crystal	space group	case	method	remark	result	lab value
zirconium titanium arsenide Zr₃TiAs₄	P3m1	neutral As vacancy (site 1 of 4), 32-atom host supercell	r2SCAN+SOC	-	density of states N(E) averaged over approximately EF ± 0.4 eV 0.462 states/eV per atom	-
BaCF(0 1 0)	C2/m	6.5 Å thick film	PBEsol	-	CBM depth below vacuum 0.95 eV	-
Ni-Au-Ag-Sn compound Ni₂AuAgSn₄	C2/m	(0 1 0) surface, 4.1 Å thick film	PBEsol	-	theoretical band gap 0.00 eV	-
Ag-Ga-Al compound Ag₆GaAl	P4/mmm	Mg incorporated on the Ag sublattice (next to 8 Ag and 4 Ga), site fraction 1/24	HSE06	doubtful	ΔE_sub -0.44 eV	-
InGa₃AsSb₃	Pmm2	neutral antisite As on the Sb sublattice (site 3 of 3), 32-atom cell, chemical potentials of the pure elements	r2SCAN+D3(BJ)-ATM+SOC	doubtful: it includes the strain energy of another functional's geometry	energy of formation -0.24 eV	-
ZnSeF(1 0 0)	C2	6.8 Å thick film	HSEsol	-	CBM depth below vacuum 4.94 eV	-
Ag₃SF₂	Immm	-	PET-MAD-S 1.6 (machine-learned potential)	-	Hill-averaged shear modulus GH 10.51 GPa; modulus of elasticity (Hill average) 30.17 GPa; polycrystalline Poisson's ratio ν (Hill average) 0.436; longitudinal wave velocity of the polycrystalline aggregate 3.671 km/s; polycrystalline shear wave velocity 1.239 km/s; θD^el 166.8 K	-
hafnium niobium titanium oxide HfNb₂TiO₈	Imm2	(1 0 0) surface, 10.1 Å thick film	HISS	doubtful: a label or description may not fit the structure that was computed	work function Φ 3.87 eV	-
vanadium dioxide (VO₂)	C2/m	-	MACE-MPA-0 (machine-learned potential)	-	Hill-averaged shear modulus GH 53.83 GPa; modulus of elasticity (Hill average) 144.2 GPa; polycrystalline Poisson's ratio ν (Hill average) 0.340; longitudinal wave velocity of the polycrystalline aggregate 7.280 km/s; polycrystalline shear wave velocity 3.587 km/s; θD^el 539.6 K	VO2 (semiconducting (low-temperature), P21/c): Debye temperature = 750 K (150 to 300 K, calorimetric, heat capacity)
titanium molybdenum silicide TiMoSi	P6̄2m	(101̄0) surface, 11.9 Å thick film	r²SCAN	-	work function Φ 4.25 eV	-
NbSi7N8O4	P1	middle pair	HSE06	-	theoretical largest gap near EF 2.508 eV; theoretical energy separation between the highest filled and lowest empty states 2.054 eV; net spin magnetic moment per cell 2 Bohr magnetons; maximum site-projected spin moment 0.486 Bohr magnetons; pair interaction energy E_int (negative values indicate attraction) -0.359 eV	-
scandium monoxide (ScO)	R3̄m	(112̄0) surface, 4.9 Å thick film	PBEsol	-	work function Φ 2.95 eV	-